{"compound": "clean Cu(111)", "system": "ordered monolayer of the carboxylic acid C7H6O2 (R-COOH → RCOO* + ½ H2, R = phenyl), 5.21 molecules per nm², 2 per cell", "method": "rev-vdW-DF2", "remark": "not checked against measurements", "reaction energy per molecule (from the uncoated surface and the gas, negative if favourable) [eV]": -0.85, "reaction energy per area (from the uncoated surface and the gas, negative if favourable) [eV/nm²]": -4.4, "work function of the uncoated surface [eV]": 5.08}